ωB97X-D3(BJ) gives the gas-phase abstraction pathway from Sn(CH3)4 + CH3 to Sn(CH2)(CH3)3 + CH4 a Hirshfeld stockholder charge on the first product's tin atom of 0.51 e, a d(C–H) of the new bond in the second product of 1.10 Å, a Mayer bond order between the newly bonded C and H atoms in the second product of 1.00 and a Hirshfeld partial charge q(C) in the second product of -0.17 e.